Computed values

We ran DFT (r2SCAN) on Rb2SeOF4 (Cmcm) and found that its E_above_hull is 0.0 meV atom⁻¹, its cohesive energy is 3.58 eV/atom and its D_calc is 3.92 g/cc.